DFT results

Calculations on monoclinic Pt5S2Se2 (Pc) with r²SCAN yield a ρ_calc of 12.39 g/cc, a ⟨dNN⟩ of 2.376 Å, a lattice parameter along the a axis of 6.517 Å, a b lattice parameter of 4.571 Å, a unit-cell parameter c of 11.00 Å and a lattice angle β of the conventional cell of 101.6 degrees.